DFT results

[PBEsol ΔSCF on r²SCAN+rVV10 geometries] Al2O3 (amorphous, bare surface), surface Al atom (bonded to 4 O, and to Cl of the adsorbate; 1.0 Å below the adsorbate-free surface's top heavy atom) beside intact adsorbed ZrCl4, θ = 0.90 nm⁻² (remark: its lab check passed, but had no case like this; one small patch, and a learned potential made the glass; at best metastable, as a reacted form is lower): core-level Al 2p3/2 binding-energy shift (relative to the substrate's own line) = 0.48 eV